DFT results

Task: estimate the DFT (PBEsol) result for the step along [011] on the Al-ended (100) surface of AlNi [Pm3̄m, No. 221] (unreconstructed, one layer high, from the vicinal (6 -1 1) surface with terraces 12.2 Å wide, second lowest-energy edge termination in PBEsol at midway chemical potentials, whose least coordinated atom is Al with 6 neighbours, stoichiometric, for the Al atom with 13 neighbours within 2.98 Å).
Answer: z − z_bulk (z along the outward normal of the vicinal surface) -0.06 Å and mean bond strain with respect to the bulk crystal -0.9 %

Q: What does DFT (r2SCAN) give for an O atom (bonded to 2 In and 1 Ga; 3.83 Å from the defect) at interstitial H (charge -1; as a hydroxyl; nearest metals Ga at 2.4 Å, In at 2.7 Å, Ga at 2.7 Å, In at 2.9 Å and Ga at 3.2 Å) in amorphous InGaZnO₄ cooled from the melt at 3 K/ps (remark: such values missed their lab check; a learned potential made the glass; it may ionize in a larger cell; metals trap two of the electrons, and in HSE06 such forms are almost never as stable as charge +1)?
A: The NQCC C_Q for ¹⁷O is 4.83 MHz and the quadrupolar asymmetry parameter ηQ is 0.28.

Q: What does DFT (PBEsol) give for a Nb substitutional on C in 3C-SiC [F4̄3m, No. 216] (net charge +3, off-centre Nb in the optimised geometry, akin to an interstitial with an adjacent vacancy)?
A: The minimum principal value of the onsite force-constant tensor Φii of the niobium atom is 24.0 eV/Å², the on-site IFC of Nb (intermediate axis) is 36.0 eV/Å² and the largest eigenvalue of the on-site force-constant matrix of Nb is 36.0 eV/Å².

Q: What does r2SCAN+rVV10//rev-vdW-DF2 give for Ti adlayer on the mixed Si/Ti-terminated Ti₅Si₃(0001) surface (surface cell area 1.44 nm²) (remark: not checked against measurements; lies above a mixture of thinner and denser layers in rev-vdW-DF2; run without spin, with rev-vdW-DF2's change with spin added)?
A: The E_form per adsorbate (mean, 6.9 nm⁻², μ_Ti = bulk Ti) is 0.07 eV, the E_form per adsorbate (mean, 8.3 nm⁻², μ_Ti = bulk Ti) is 0.11 eV, the E_form per adsorbate (mean, 9.7 nm⁻², μ_Ti = bulk Ti) is 0.12 eV and the E_form per adsorbate (mean, 11.1 nm⁻², μ_Ti = bulk Ti) is 0.12 eV.

Task: estimate the PBE0-D3(BJ)//ωB97X-D3(BJ) result for the gas-phase dissociative ionization e⁻ + BH3(thf) → BH3 + THF⁺ + 2 e⁻ (thf: tetrahydrofuran) (remark: not checked against measurements).
Answer: thermochemical threshold Eth(0 K) 9.96 eV

Q: What does DFT-LDA give for Sr and Ge co-doped wurtzite AlN (4.17% and 4.17% of cation sites, respectively) (fully relaxed Al₄₄Sr₂Ge₂N₄₈ supercell, one special quasi-random structure) (remark: the same calculation in r2SCAN+rVV10 missed its lab check)?
A: The in-plane optical dielectric constant (perpendicular to c) is 4.66 and the electronic dielectric constant along [0001] is 4.83.

Q: What does r2SCAN+rVV10 give for anatase TiO2 with 1 Ga for Ti and 1 Ta for Ti in 16 formula units (lowest arrangement found, stress-free, space group Pmm2) (remark: not checked against measurements)?
A: The smallest unit-cell parameter is 3.778 Å, the intermediate lattice parameter is 3.780 Å, the largest unit cell length is 9.591 Å, the formula unit volume Vfu is 34.24 Å^3 and the maximum displacement d_max from ideal sites is 0.08 Å.

Q: What does RPBE give for In₂RhLi [Fm3̄m, No. 225] (remark: not checked against measurements)?
A: The resistivity–mean free path product, constant-λ approximation is 9.78 ×10⁻¹⁶ Ω m².

Task: estimate the B3LYP-D4/C-PCM with no outer waters result for [Ga(C₃H₄N₂)(H₂O)₅]3+ in water (octahedral, singlet, ligand bound by 1 ring N, protonated at ring N; ligand, in any protonation state: pyrazole).
Answer: r(Ga–N_ring) 1.990 Å, minimum Ga–O(H2O) bond distance 2.001 Å and maximum Ga–O(water) bond length 2.021 Å

Q: What does DFT-LDA give for rutile TiO₂ codoped with 1 P_Ti and 1 N_O per 8 f.u. (energetically most favorable arrangement found, no external stress, P1 space group, axes of the rutile parent cell with a ≤ b, single-domain fixed-cell response at 0 K) (remark: the same calculation in r2SCAN+rVV10 missed its lab check; the cell is polar, so this may be a frozen ferroelectric's response; undoped rutile TiO2 comes out much too soft)?
A: The secant permittivity along b between ±1 MV/cm is 72.9, the induced polarization along b at 1 MV/cm (stiffer sense) is 6.09 μC cm⁻², the energy stored per unit volume in a 1 MV/cm field along the stiffer of the ±b directions is 2.99 J/cm³, the induced dipole moment per unit volume at 1 MV/cm along the dielectrically softer sense of b is 6.65 μC cm⁻² and the ESD at 1 MV/cm along b (softer bias polarity) is 3.36 J/cm³.

Q: What does LAK on r2SCAN geometries give for an O atom (neighbours Ga at 1.85 Å (which has 4 O), Zn at 1.90 Å (4 O), Zn at 1.93 Å (3 O); 2.53 Å from the defect) with the most spin in its sphere at an O vacancy holding two H (charge +1; as two H on metals; the missing O was bonded to 1 In and 3 Zn; nearest metals Zn at 1.8 Å, Zn at 2.1 Å, In at 2.1 Å, Zn at 2.6 Å and Zn at 3.5 Å) in amorphous mixed oxide of indium, gallium and zinc in the atomic proportions 1:1:2 (remark: a learned potential made the glass; this form is never the stable one in HSE06)?
A: The Fermi contact coupling A_iso of ¹⁷O is -35.5 MHz, the ¹⁷O hyperfine principal value (smallest in magnitude) is -15.9 MHz, the principal ¹⁷O hyperfine coupling constant of intermediate magnitude is -15.9 MHz and the principal value of A(¹⁷O) with the largest magnitude is -74.7 MHz.

Q: What does a collision-limit estimate on PBE0-D3(BJ) give for the gas-phase reaction SiH3(SiMe3) → SiH3 + SiMe3 (remark: not checked against measurements)?
A: The log10 of the upper-bound first-order rate constant (s⁻¹) in the high-pressure limit at 200 °C is -16.5, the log10 of the upper-bound first-order rate constant (s⁻¹) in the high-pressure limit at 300 °C is -10.4 and the log10 of the upper-bound first-order rate constant (s⁻¹) in the high-pressure limit at 400 °C is -6.2.

Task: estimate the ωB97X-D3(BJ) result for the formation of Rh(SiH₃)(CO)₄ from RhH(CO)₄ and SiH₂ via gas-phase insertion.
Answer: S(TS) − ΣS(isolated starting reactants) at 298 K and 1 bar for step 1 of 2 on the singlet path -135.3 J/(mol K) and zero-point correction to the barrier measured from the separated reactants for step 1 of 2 on the singlet pathway 6.2 kJ/mol

Q: What does LAK on r2SCAN geometries give for C2/m β-Ga₂O₃ with 8.33% Zr-for-Ga substitution (3.2×10²¹ dopants per cm³) (neutral dopant in a periodic supercell, site coordinated by 6 O, undoped r2SCAN lattice parameters, without SOC) (remark: not checked against measurements)?
A: The retained spectral weight (unfolded band, Fermi surface) is 52 %, the fraction of the band's weight on zirconium at the Fermi surface is 29 % and the replaced-atom character of the undoped band at the Fermi surface is 4.0 %.

Task: estimate the harmonic transition-state theory on r2SCAN+rVV10//rev-vdW-DF2 result for the reaction Ru(acac)(CO)* → Ru(CO)* + acac* on Al-terminated RuAl(100) (acac: acetylacetonate) (remark: the same calculation in rev-vdW-DF2 missed its lab check on barriers).
Answer: lg(k_fwd/s⁻¹) at 200 °C 4.6, lg(k_fwd/s⁻¹) at 300 °C 6.3, lg(k_fwd/s⁻¹) at 400 °C 7.6 and log10 of the backward rate constant in site⁻¹ s⁻¹ at 300 °C and unit coverages 13.1

Task: estimate the RPBE//r2SCAN+rVV10 result for the reaction GaCl3(g) → GaCl2* + Cl* (dissociative adsorption; GaCl2 goes to the P atom and Cl to the In atom) at the two atoms of one dimer (bare In and bare P) on InP (001) (clean, 2x4 mixed-dimer reconstruction) (2.77 nm² surface cell) (remark: r2SCAN+rVV10 missed its lab check on barriers; the saddle may be that of another motion).
Answer: activation barrier relative to the adsorbed state 0.32 eV, transition state energy with respect to the isolated reactants -0.99 eV, reverse reaction barrier -0.03 eV and overall kinetic barrier (largest cumulative energy climb between any state and a later one) 0.35 eV

Task: estimate the transition-state theory on optB88-vdW//r2SCAN+rVV10 result for (cyclopentadienyl)tris(dimethylamido)hafnium adsorbed on a full inhibitor layer of butanal (bound by butanal → C4H8O*; 0.9 per nm²) on amorphous Si₃N₄, surface groups: 4.3 NH₂/nm² + 4.3 NH/nm² (supercell area 1.16 nm², p_gas = 10 Pa) (remark: not checked against measurements; one patch of a glass that a learned potential made; the slab has a lower form; with estimated vibrations).
Answer: log10 of the equilibrium site occupancy (fraction of sites) by the intact molecule at 250 °C, neglecting reactions -2.8

Task: estimate the ωB97M-V//ωB97X-D3(BJ) result for the appearance of F⁺ from gaseous SiF₂(SH) under electron impact (co-products: SiF(SH) + 2 e⁻) (remark: not checked against measurements).
Answer: thermochemical threshold Eth(0 K) 21.89 eV

Q: What does r2SCAN+rVV10 give for wurtzite AlN with Zn on 16.7% of the cation sites and Ti on 16.7% of the cation sites ((0001) film at +3% biaxial strain, one quasi-random Al32Zn8Ti8N48 cell) (remark: this method missed its lab check)?
A: The in-plane optical dielectric constant (perpendicular to c) is 5.36 and the electronic dielectric constant along [0001] is 5.70.

Q: What does RPBE ΔSCF on r2SCAN+rVV10 geometries give for an F atom (in F3Si; bonded to Si) of reacted SiF4 (split into F3Si (on W) and F (on W)) on uncovered (110) face of tungsten (surface coverage 0.88 nm⁻²) (remark: not checked against measurements; other products may be lower)?
A: The F 1s core-electron binding energy shift (ΔCEBE) relative to F bound to Si in an isolated SiF₄ molecule once the adsorbate-free substrate's work function is added is -3.86 eV.

Task: estimate the r2SCAN+rVV10 on rescaled rev-vdW-DF2 geometries result for Cu(100) with one Cu atom 1.8 Å below the surface replaced by Pt (remark: the same calculation in rev-vdW-DF2 missed its lab check on pure metals).
Answer: energy to replace one copper atom with platinum using the elemental solids as reservoirs -0.55 eV and seg. energy (ref. like site at depth 5.4 Å, negative favors this site) 0.07 eV

Task: estimate the transition-state theory on CCSD(T)//PBE0-D3(BJ) result for the gas-phase reaction GeCl3(OEt) → GeHCl3 + MeCHO (remark: not checked against measurements).
Answer: lg(k∞/s⁻¹) at T = 200 °C -18.1, lg(k∞/s⁻¹) at T = 300 °C -12.5 and lg(k∞/s⁻¹) at T = 400 °C -8.6

Task: estimate the ωB97M-V//ωB97X-D3(BJ) result for the gas-phase dissociation Se(OH)(OMe)⁻ → Se(OMe) + OH⁻ (remark: not checked against measurements).
Answer: E_diss at 0 K 1.83 eV

Task: estimate the r2SCAN ΔSCF on r2SCAN+rVV10 geometries result for a surface O atom (bonded to Si; accepting 2 H bonds from O; 0.6 Å below the adsorbate-free surface's top heavy atom) beside reacted 1,3-dimethylimidazol-2-ylidene (turned into C5H9N2 (with H from the slab, with no bond to the surface)) on amorphous SiO2 with 4.1 OH per nm² (coverage 0.69 per nm²) (remark: its lab check passed, but had no case like this; one small patch, and a learned potential made the glass; the surface is metastable, as it has a lower form; other products may be lower).
Answer: O 1s core-electron binding energy (CEBE) from the adsorbate-free substrate's vacuum level on a scale anchored to one measured line 535.50 eV, ΔEB(O 1s) relative to the substrate line -2.71 eV, O 1s XPS shift due to initial-state effects, measured from the substrate's own peak -2.46 eV and final-state relaxation term in BE(O 1s) − BE(substrate O 1s) -0.25 eV